Computed values

## NiHo2B4O10 (P2_1/c)
r2SCAN+U results
r.m.s. amplitude of vibration of boron parallel to the a axis at 298 K: 0.057 Å
rms displacement of B along the b axis at 298 K: 0.060 Å
rms displacement of B along c at 298 K: 0.058 Å
r.m.s. amplitude of vibration of oxygen parallel to the a axis at 298 K: 0.060 Å
rms displacement of O along the b axis at 298 K: 0.065 Å
rms displacement of O along c at 298 K: 0.061 Å

## GaScO3 (R-3)
DFT-r2SCAN results
rms displacement of Sc along c at 298 K: 0.066 Å
Sc RMS displacement ⊥ c at 298 K: 0.063 Å
rms displacement of Ga along c at 298 K: 0.065 Å
Ga RMS displacement ⊥ c at 298 K: 0.060 Å
rms displacement of O along c at 298 K: 0.074 Å
O RMS displacement ⊥ c at 298 K: 0.068 Å

## scheelite-type MoPbO4
DFT-r2SCAN results
rms displacement of Pb along c at 298 K: 0.113 Å
Pb RMS displacement ⊥ c at 298 K: 0.110 Å
rms displacement of Mo along c at 298 K: 0.104 Å
Mo RMS displacement ⊥ c at 298 K: 0.087 Å
rms displacement of O along c at 298 K: 0.123 Å
O RMS displacement ⊥ c at 298 K: 0.119 Å

## AlScLa2O6 (P2_1/c)
DFT-r2SCAN results
r.m.s. amplitude of vibration of lanthanum parallel to the a axis at 298 K: 0.068 Å
rms displacement of La along the b axis at 298 K: 0.073 Å
rms displacement of La along c at 298 K: 0.068 Å
r.m.s. amplitude of vibration of scandium parallel to the a axis at 298 K: 0.058 Å
rms displacement of Sc along the b axis at 298 K: 0.059 Å
rms displacement of Sc along c at 298 K: 0.059 Å

## ScYSe3 (Pnma)
DFT-r2SCAN results
r.m.s. amplitude of vibration of yttrium parallel to the a axis at 298 K: 0.086 Å
rms displacement of Y along the b axis at 298 K: 0.137 Å
rms displacement of Y along c at 298 K: 0.107 Å
r.m.s. amplitude of vibration of scandium parallel to the a axis at 298 K: 0.088 Å
rms displacement of Sc along the b axis at 298 K: 0.095 Å
rms displacement of Sc along c at 298 K: 0.099 Å

## Ga2ZnO4 (Imma)
DFT-r2SCAN results
r.m.s. amplitude of vibration of zinc parallel to the a axis at 298 K: 0.070 Å
rms displacement of Zn along the b axis at 298 K: 0.072 Å
rms displacement of Zn along c at 298 K: 0.074 Å
r.m.s. amplitude of vibration of gallium parallel to the a axis at 298 K: 0.064 Å
rms displacement of Ga along the b axis at 298 K: 0.059 Å
rms displacement of Ga along c at 298 K: 0.060 Å

## HgBeSe2 (Pna21)
DFT-r2SCAN results
r.m.s. amplitude of vibration of mercury parallel to the a axis at 298 K: 0.148 Å
rms displacement of Hg along the b axis at 298 K: 0.143 Å
rms displacement of Hg along c at 298 K: 0.138 Å
r.m.s. amplitude of vibration of beryllium parallel to the a axis at 298 K: 0.109 Å
rms displacement of Be along the b axis at 298 K: 0.107 Å
rms displacement of Be along c at 298 K: 0.107 Å

## YbIn2Se4 (Cccm)
r2SCAN+rVV10 results
r.m.s. amplitude of vibration of selenium parallel to the a axis at 298 K: 0.114 Å
rms displacement of Se along the b axis at 298 K: 0.121 Å
rms displacement of Se along c at 298 K: 0.107 Å

## Zr2HfMg3N6 (C2/m)
DFT-r2SCAN results
r.m.s. amplitude of vibration of zirconium parallel to the a axis at 298 K: 0.059 Å
rms displacement of Zr along the b axis at 298 K: 0.052 Å
rms displacement of Zr along c at 298 K: 0.060 Å
r.m.s. amplitude of vibration of nitrogen parallel to the a axis at 298 K: 0.062 Å
rms displacement of N along the b axis at 298 K: 0.061 Å
rms displacement of N along c at 298 K: 0.062 Å

## VSnCa2O6 (P2_1/c)
r2SCAN+U results
r.m.s. amplitude of vibration of calcium parallel to the a axis at 298 K: 0.079 Å
rms displacement of Ca along the b axis at 298 K: 0.079 Å
rms displacement of Ca along c at 298 K: 0.082 Å
r.m.s. amplitude of vibration of tin parallel to the a axis at 298 K: 0.054 Å
rms displacement of Sn along the b axis at 298 K: 0.055 Å
rms displacement of Sn along c at 298 K: 0.055 Å

## gamma0-MgLi2SiO4
DFT-r2SCAN results
r.m.s. amplitude of vibration of silicon parallel to the a axis at 298 K: 0.066 Å
rms displacement of Si along the b axis at 298 K: 0.065 Å
rms displacement of Si along c at 298 K: 0.069 Å
r.m.s. amplitude of vibration of oxygen parallel to the a axis at 298 K: 0.087 Å
rms displacement of O along the b axis at 298 K: 0.081 Å
rms displacement of O along c at 298 K: 0.086 Å

## V2CrRbO7 (P2/c)
r2SCAN+U results
r.m.s. amplitude of vibration of rubidium parallel to the a axis at 298 K: 0.135 Å
rms displacement of Rb along the b axis at 298 K: 0.116 Å
rms displacement of Rb along c at 298 K: 0.116 Å
r.m.s. amplitude of vibration of chromium parallel to the a axis at 298 K: 0.080 Å
rms displacement of Cr along the b axis at 298 K: 0.059 Å
rms displacement of Cr along c at 298 K: 0.060 Å